{"formula": "elementary step SiH2Br2* + * → SiHBr2* + H* on Mo(321)", "xc": "optB88-vdW//rev-vdW-DF2", "remark": "the same calculation in rev-vdW-DF2 missed its lab check; the path may rise further; it probably has a faster way to split; only an estimate, as no saddle converged; a reactant or product has no intact minimum", "barrier height from the adsorbed reactant to the transition state [eV]": 0.29, "transition-state energy relative to the gas-phase reactant [eV]": -0.77}